Calculated properties

When wurtzite CdS [P63mc] (-1% uniaxial strain along [0001]) is calculated with r2SCAN, the a is 4.178 Å, the unit-cell parameter c is 6.699 Å, the density is 4.739 g/cm3, the average nearest-neighbor distance ⟨d_NN⟩ is 2.542 Å, the shortest Cd–neighbor distance in the first coordination shell is 2.542 Å and the longest Cd–X distance (X = first-shell neighbor) is 2.546 Å. In experiments on unstrained CdS (P63mc), the density is 4.84 g/cm³ (300 K). In experiments on unstrained CdS (wurtzite, P63mc), a = 4.16, c = 6.76 Å (300 K). When AsTeS [C2/m] is calculated with TPSSh, the calculated min. direct gap is 1.192 eV.